Computed values

crystal	symmetry	functional	result
Y5AuAl4	P4/mmm	DFT (r2SCAN)	EFG Vzz (Au) -3.24 ×10²¹ V/m²; gold electric field gradient (EFG) asymmetry parameter 0.00; magnitude of e²qQ/h at the Au site 42.9 MHz; highest zero-field quadrupole resonance frequency of the Au nuclei 21.5 MHz
Sr2Pt	Pnnm, No. 58	DFT (r2SCAN)	EFG Vzz (Pt) -5.24 ×10²¹ V/m²; platinum electric field gradient (EFG) asymmetry parameter 0.12
Ca3Ni7Pt2	R-3m	DFT (r2SCAN)	EFG Vzz (Pt) -8.07 ×10²¹ V/m²; platinum electric field gradient (EFG) asymmetry parameter 0.00
CuAuAl2Te4	I-4, No. 82	r2SCAN+rVV10	EFG Vzz (Au) 1.02 ×10²¹ V/m²; gold electric field gradient (EFG) asymmetry parameter 0.00
CaPtBi	Pnma, No. 62	DFT (r2SCAN)	EFG Vzz (Pt) 8.04 ×10²¹ V/m²; platinum electric field gradient (EFG) asymmetry parameter 0.22
Ca2MgSi2	P4/mbm, No. 127	DFT (r2SCAN)	EFG Vzz (Ca) 1.70 ×10²¹ V/m²; calcium electric field gradient (EFG) asymmetry parameter 0.22; magnitude of e²qQ/h at the Ca site 1.68 MHz; highest zero-field quadrupole resonance frequency of the Ca nuclei 0.358 MHz; EFG Vzz (Mg) 1.45 ×10²¹ V/m²; magnesium electric field gradient (EFG) asymmetry parameter 0.00
plutonium monoantimonide	P4/mmm, No. 123	r2SCAN+rVV10	EFG Vzz (Sb) 31.7 ×10²¹ V/m²; magnitude of e²qQ/h at the Sb site 416 MHz; highest zero-field quadrupole resonance frequency of the Sb nuclei 125 MHz
Ti3Pt2In3	P-62m	DFT (r2SCAN)	EFG Vzz (Pt) 7.48 ×10²¹ V/m²; platinum electric field gradient (EFG) asymmetry parameter 0.01